Simulation summary

crystal	space group	system	method	remark	static ε_r
calcium sulfide (CaS2)	C2/c, monoclinic	-	r2SCAN+D3(BJ)-ATM	-	10.7
strontium vanadium oxide (SrV2O6)	C2/m, monoclinic	-	DFT (r2SCAN)	-	21.9
potassium iridium sulfide (KIrS2)	P-3m1, trigonal	lattice fixed to that of KIrSe2	DFT (r2SCAN)	-	11.1
YScS4	P-1	-	DFT (r2SCAN)	-	12.9
cesium gold phosphide (Cs2AuP)	Cmcm, orthorhombic	-	DFT-PBEsol	doubtful	16.2
rubidium palladium hydride (Rb2PdH4)	P42/mnm, tetragonal	-	DFT-PBEsol	-	6.0
wurtzite-derived Mg2PN3	-	-0.5% [001] uniaxial strain	r2SCAN+D3(BJ)	-	9.2
CdB2O4	Cccm	+1.6% uniaxial strain along [100]	DFT (r2SCAN)	-	10.2